Zr4AuN3 (P63/mmc, #194) by r2SCAN -> volume-normalized absorption cross section of a small nanosphere in water (400–700 nm) 29 μm²/μm³, volume-normalized absorption cross section of a small nanosphere in water (700–1350 nm) 3.8 μm²/μm³
BiPd2Ba2 (C2/c, #15) by r2SCAN+rVV10 -> volume-normalized absorption cross section of a small nanosphere in water (400–700 nm) 17 μm²/μm³, volume-normalized absorption cross section of a small nanosphere in water (700–1350 nm) 6.2 μm²/μm³
In2Ca3Ge4 (C2/m, #12) by r2SCAN -> volume-normalized absorption cross section of a small nanosphere in water (400–700 nm) 9.6 μm²/μm³, volume-normalized absorption cross section of a small nanosphere in water (700–1350 nm) 2.5 μm²/μm³
Ga2Pt4MgLa (R-3m, #166) by r2SCAN -> volume-normalized absorption cross section of a small nanosphere in water (400–700 nm) 23 μm²/μm³, volume-normalized absorption cross section of a small nanosphere in water (700–1350 nm) 3.7 μm²/μm³
Ra (Im-3m) by r2SCAN -> volume-normalized absorption cross section of a small nanosphere in water (400–700 nm) 44 μm²/μm³, volume-normalized absorption cross section of a small nanosphere in water (700–1350 nm) 8.1 μm²/μm³
Zn3Pd3Mg2 (Pmmm, #47) by r2SCAN -> volume-normalized absorption cross section of a small nanosphere in water (400–700 nm) 29 μm²/μm³, volume-normalized absorption cross section of a small nanosphere in water (700–1350 nm) 2.0 μm²/μm³
NiNb2Se6 (C2/m, #12) by r2SCAN+rVV10 -> volume-normalized absorption cross section of a small nanosphere in water (400–700 nm) 11 μm²/μm³, volume-normalized absorption cross section of a small nanosphere in water (700–1350 nm) 4.1 μm²/μm³
Al2Cu3Sr (Cmcm, #63) by r2SCAN -> volume-normalized absorption cross section of a small nanosphere in water (400–700 nm) 20 μm²/μm³, volume-normalized absorption cross section of a small nanosphere in water (700–1350 nm) 5.6 μm²/μm³